Simulation summary

the Ni vacancy on Al-terminated D513 Ni2Al3(10-11) (ideal cut, lowest-energy termination) was studied in PBEsol (remark: the same calculation in r2SCAN missed its lab check on pure metals' adatoms; a lower path may exist; may not be converged with the cell's size), where its migration energy barrier in the [010] direction equals 1.85 eV, its effective diffusion barrier along [010], formation energy plus migration barrier, stoichiometric crystal at 300 °C equals 2.21 eV and its migration barrier along [010] relative to the lowest metastable state on the path equals 1.81 eV.
Within PBEsol on r2SCAN geometries, zirconium diffusion via vacancies in Mo2C (Pbcn) (on the Mo site, paired with a V_Mo, axes a < c < b) (remark: not checked against measurements; activation energies built on it missed their lab check) is found to have an Em in the (010) plane of 2.72 eV, an Em (3D), upper bound of 2.79 eV and a highest transition-state energy among the impurity hops, referenced to the ground-state impurity–vacancy complex of 1.73 eV.
Sodium hopping between interstitial positions in Ta2N (P-31m) was studied in PBEsol on r2SCAN geometries (remark: not checked against measurements), where its Em in the (001) plane equals 0.68 eV, its migration barrier in all three dimensions equals 1.36 eV and its transition-state solution energy of Na, highest saddle, vs. elemental bulk Na equals 9.42 eV.
Within optB86b-vdW on r2SCAN geometries, silicon hopping between interstitial positions in MoC (P-6m2) (remark: not checked against measurements) is found to have an Em in the (001) plane of 1.84 eV, an Em (3D), upper bound of 4.92 eV and a transition-state solution energy of Si, highest saddle, vs. elemental bulk Si of 6.44 eV.
Osmium diffusion via vacancies in Al2Au (Fm-3m) (substitutional on the Al site, paired with V_Al) was studied in RPBE on r2SCAN geometries (remark: not checked against measurements; activation energies built on it missed their lab check), where its migration barrier in all three dimensions equals 2.46 eV and its highest transition-state energy among the impurity hops, referenced to the ground-state impurity–vacancy complex equals 2.46 eV.
Within r2SCAN, silver diffusion via vacancies in AlRh (Pm-3m) (substitutional on the Al site, paired with V_Al) (remark: not checked against measurements; activation energies built on it missed their lab check) is found to have a migration barrier in all three dimensions of 2.55 eV and a highest transition-state energy among the impurity hops, referenced to the ground-state impurity–vacancy complex of 2.55 eV.
Iridium diffusion via vacancies in VN (P-6m2) (on the V sublattice, in a pair with one V vacancy) was studied in RPBE on r2SCAN geometries (remark: not checked against measurements; activation energies built on it missed their lab check), where its activation energy for migration in the [001] direction equals 2.87 eV, its Em (3D), upper bound equals 3.02 eV and its highest transition-state energy among the impurity hops, referenced to the ground-state impurity–vacancy complex equals 0.66 eV.
Within RPBE, diffusion of the pair of substitutional Ru and a vacancy on Al sites along the Σ5 (310)[001] symmetric tilt grain boundary in CsCl-type IrAl (remark: not checked against measurements; a path might leave an antisite behind; not relaxed in its magnetic state) is found to have an energy barrier to migration along [1-30] of 4.29 eV, a migration barrier along the easiest direction, referenced to bulk of -2.49 eV and a migration barrier in the easiest direction minus the bulk's, plus the segregation energy of -3.25 eV.
Germanium hopping between interstitial positions in ZrB2 (P6/mmm) was studied in PBEsol on r2SCAN geometries (remark: not checked against measurements), where its Em in the (001) plane equals 4.72 eV and its Em (3D), upper bound equals 4.87 eV.
Sc migration by the vacancy mechanism in Cu (Fm-3m) (on Cu's site, paired with a vacancy of Cu) was studied in r2SCAN (remark: not checked against measurements), where its migration barrier in all three dimensions equals 0.73 eV, its highest transition-state energy among the impurity hops, referenced to the ground-state impurity–vacancy complex equals 0.23 eV and its solute–vacancy binding energy (positive = attractive) equals 0.28 eV.
Zinc diffusion via vacancies in TiSi2 (Cmcm) (on the Si site, paired with a V_Si, axes a < c < b) was studied in PBEsol on r2SCAN geometries (remark: not checked against measurements; activation energies built on it missed their lab check), where its activation energy for migration in the [100] direction equals 0.68 eV, its upper bound on Em for in-plane migration in (010) equals 0.69 eV, its Em (3D), upper bound equals 1.93 eV and its highest transition-state energy among the impurity hops, referenced to the ground-state impurity–vacancy complex equals 0.60 eV.
Lithium diffusion via vacancies in Os (P6_3/mmc) (substitutional on the Os site, paired with V_Os) was studied in PBEsol on r2SCAN geometries (remark: not checked against measurements), where its migration barrier in all three dimensions equals 2.82 eV, its highest transition-state energy among the impurity hops, referenced to the ground-state impurity–vacancy complex equals 0.78 eV and its solute–vacancy binding energy (positive = attractive) equals 0.22 eV.